[r2SCAN] In-Ga-O in the amorphous phase (In:Ga at. ratio 1:2), Ga atom (bonded to 5 O; 3.29 Å from the defect) at interstitial H (charge -1; as H on metal; nearest metals Ga at 1.7 Å, In at 1.9 Å, Ga at 3.0 Å, Ga at 3.3 Å and In at 3.3 Å) (remark: not checked against measurements; a learned potential made the glass; usually not the lowest form at this charge; without the cell's charged background, about 0.2 eV higher per unit of positive charge; with the core hole its sign may differ): Ga 1s binding energy shift without final-state effects, relative to the Ga average in the defect-free film = -0.47 eV, initial-state ΔBE(Ga 1s) vs. the same atom without the defect = -0.12 eV
[r2SCAN] amorphous Ga2O3, Ga atom (bonded to 4 O; 3.68 Å from the defect) at interstitial H (charge -1; as H on metal; nearest metals Ga at 1.5 Å, Ga at 2.2 Å, Ga at 2.7 Å, Ga at 2.8 Å and Ga at 2.9 Å) (remark: not checked against measurements; a learned potential made the glass; usually not the lowest form at this charge; without the cell's charged background, about 0.2 eV higher per unit of positive charge; with the core hole its sign may differ): Ga 1s binding energy shift without final-state effects, relative to the Ga average in the defect-free film = 0.16 eV, initial-state ΔBE(Ga 1s) vs. the same atom without the defect = 0.07 eV
[r2SCAN] Ga-Zn-O in the amorphous phase (Ga:Zn at. ratio 1:2), Ga atom (bonded to 5 O; to 4 O without the defect; 3.69 Å from the defect) at an O vacancy holding one H (charge +1; as H on metal; the missing O was bonded to 2 Ga and 1 Zn; nearest metals Ga at 2.1 Å, Zn at 2.3 Å, Ga at 2.4 Å, Ga at 3.0 Å and Zn at 3.2 Å) (remark: not checked against measurements; a learned potential made the glass; includes a lasting rearrangement of the glass; without the cell's charged background, about 0.2 eV higher per unit of positive charge; with the core hole its sign may differ): Ga 1s binding energy shift without final-state effects, relative to the Ga average in the defect-free film = -0.06 eV, initial-state ΔBE(Ga 1s) vs. the same atom without the defect = -0.02 eV
[r2SCAN] In-Ga-O in the amorphous phase (In:Ga at. ratio 1:5), Ga atom (bonded to 4 O; 3.78 Å from the defect) at an O vacancy holding one H (charge -1; as H on metal; the missing O was bonded to 1 In and 2 Ga; nearest metals Ga at 1.6 Å, In at 1.7 Å, Ga at 2.2 Å, Ga at 3.3 Å and In at 3.4 Å) (remark: not checked against measurements; a learned potential made the glass; metals trap two of the electrons, and in HSE06 such forms are almost never as stable as charge +1; includes a lasting rearrangement of the glass; without the cell's charged background, about 0.2 eV higher per unit of positive charge; with the core hole its sign may differ): Ga 1s binding energy shift without final-state effects, relative to the Ga average in the defect-free film = 0.03 eV, initial-state ΔBE(Ga 1s) vs. the same atom without the defect = 0.21 eV
[r2SCAN] a-InGaZnO (In:Ga:Zn = 2:1:2), Ga atom (bonded to 5 O; 3.57 Å from the defect) at an O vacancy holding one H (charge +1; as H on metal; the missing O was bonded to 2 In and 1 Ga; nearest metals In at 2.0 Å, Ga at 2.0 Å, In at 2.1 Å, Ga at 3.2 Å and Zn at 3.6 Å) (remark: not checked against measurements; a learned potential made the glass; includes a lasting rearrangement of the glass; without the cell's charged background, about 0.2 eV higher per unit of positive charge; with the core hole its sign may differ): Ga 1s binding energy shift without final-state effects, relative to the Ga average in the defect-free film = -0.02 eV, initial-state ΔBE(Ga 1s) vs. the same atom without the defect = -0.14 eV
[r2SCAN] a-InGaZnO (In:Ga:Zn = 3:1:2), Ga atom (bonded to 4 O; 2.58 Å from the defect) at an O vacancy holding two H (charge +2; as one H on metal and a hydroxyl; the missing O was bonded to 1 In and 2 Zn; nearest metals Zn at 1.9 Å, Zn at 2.0 Å, In at 2.1 Å, In at 3.3 Å and Ga at 3.4 Å) (remark: not checked against measurements; a learned potential made the glass; without the cell's charged background, about 0.2 eV higher per unit of positive charge; with the core hole its sign may differ): Ga 1s binding energy shift without final-state effects, relative to the Ga average in the defect-free film = 0.04 eV, initial-state ΔBE(Ga 1s) vs. the same atom without the defect = 0.19 eV
[r2SCAN] a-InGaZnO (In:Ga:Zn = 1:3:2), Ga atom (with a share of the trapped electrons; neighbours O at 1.87, 1.88 and 1.92 Å; nearest metal Ga at 2.39 Å; 1.69 Å from the defect) at an O vacancy (charge 0; the missing O was bonded to 2 Ga and 1 Zn; nearest metals Ga at 1.7 Å, Ga at 1.7 Å, Zn at 2.8 Å, Ga at 3.2 Å and Ga at 3.3 Å) (remark: not checked against measurements; a learned potential made the glass; with the core hole its sign may differ): Ga 1s binding energy shift without final-state effects, relative to the Ga average in the defect-free film = 0.21 eV, initial-state ΔBE(Ga 1s) vs. the same atom without the defect = 0.17 eV
[r2SCAN] Ga-Zn-O in the amorphous phase (Ga:Zn at. ratio 5:1), Ga atom (bonded to 5 O; 3.83 Å from the defect) at interstitial H (charge -1; as a hydroxyl; nearest metals Zn at 2.5 Å, Ga at 2.5 Å, Zn at 2.6 Å, Ga at 2.8 Å and Ga at 3.0 Å) (remark: not checked against measurements; a learned potential made the glass; metals trap two of the electrons; without the cell's charged background, about 0.2 eV higher per unit of positive charge; with the core hole its sign may differ): Ga 1s binding energy shift without final-state effects, relative to the Ga average in the defect-free film = -0.39 eV, initial-state ΔBE(Ga 1s) vs. the same atom without the defect = 0.01 eV